DFT results

compound; symmetry; case; theory; remark; result
ordered Ge0.125Si0.875; R-3m; Sb_Si (next to 6 Si), 1 in 28; SCAN; -; substitution energy 0.13 eV
CsH2KPd; I4mm; neutral V_H (5-fold site), 25-atom cell, from the pure elements; HSE; -; formation energy 1.43 eV
(100) ordered In0.6Al0.4As0.2Sb0.8 surface; C2; 9.9 Å film; DFT-LDA; -; ionization energy 4.97 eV
AlGaLaPd; R3m; Tl_Ga, 1 in 8; vdW-DF2; -; density of states within about 0.4 eV of the Fermi level 0.717 states/eV per atom
La2Rh2Zn; C2/c; -; PET-OMAD-S (machine-learned potential); -; formation energy -0.73 eV/atom
ZrSnTe4; Imma; (110) surface, 11.2 Å film; HSEsol; -; calculated band gap 0.46 eV
Cd3PbS4; Pm-3m; -; SCAN+rVV10; -; formation energy -0.64 eV/atom
Hf2Zr2C3; P-1; (001) surface, 16.8 Å film; MS-B86bl; doubtful: it includes the strain energy of another functional's geometry; surface energy 2.03 J/m2
Al12Mn; Im-3; Bi_Mn, 1 in 4; OFR2; doubtful: it includes the strain energy of another functional's geometry; substitution energy 5.18 eV
AtCoO6Pb; P312; neutral H_i, 27-atom cell; r²SCAN+rVV10; -; "net spin moment of the cell 1 μB; largest spin moment on one atom 0.696 μB"
Nb2O6Ta; P42/mnm; -; SevenNet-0 (machine-learned potential); -; bulk modulus 205 GPa
PbS3Sn2; P-1; neutral V_Sn (site 1 of 2), 36-atom cell, from the pure elements; PET-MAD-S 1.6 (machine-learned potential); -; formation energy 1.94 eV
(001) PbSr2 surface; Pnma; 15.1 Å film; HSE; -; ionization energy 2.61 eV
Sn3Ge2Si; Cm; (010) surface, 8.6 Å film, hydrogen-capped; mBEEF; doubtful: it includes the strain energy of another functional's geometry; surface energy relative to the bulk and H2 molecules 0.317 J/m²
Al6C3N2; R-3m; Fe_Al (next to 3 C), 1 in 24; GGA-PBEsol; doubtful: the moment doesn't fit the electron count, so bands are partly filled on this k-mesh; "net spin moment of the cell 3.889 μB; largest spin moment on one atom 2.603 μB"
(110) Nb4RhTa3 surface; P4/mmm; 9.2 Å film; r²SCAN; -; density of states within about 0.2 eV of the Fermi level 1.120 states/eV per atom
IrSiSr; P213; -; HISS; -; density of states within about 0.4 eV of the Fermi level 0.482 states/eV per atom
MgY2ScC; P4/mmm; neutral C vacancy, 30-atom cell, from the pure elements; TM; doubtful: it includes the strain energy of another functional's geometry; formation energy 1.02 eV
NbW2S3Te3; Cm; -; r²SCAN; doubtful: it includes the strain energy of another functional's geometry; formation energy -0.61 eV/atom
(11-20) LaMg8Sb6 surface; R-3; 8.1 Å film; r²SCAN+SOC; doubtful: it includes the strain energy of another functional's geometry; surface energy 0.73 J/m2
(101) CuOSSc surface; P4/nmm; 9.9 Å film; MACE-MPA-0+D3(BJ) (machine-learned potential); -; surface energy 1.07 J/m2
Ba2Sr2Ca3; R-3m; neutral Sr-on-Ca antisite (next to 2 Ba and 6 Sr), 28-atom cell; HSE; -; density of states within about 0.4 eV of the Fermi level 1.201 states/eV per atom
ordered Ge3.5Si2.5C; R3m; -; r²SCAN; -; "lattice constant a 3.738 Å; lattice constant c 64.75 Å"
(100) AgBr6Cs2Cu surface; I4/mmm; 14.8 Å film; GGA-PBEsol; -; surface energy 0.16 J/m2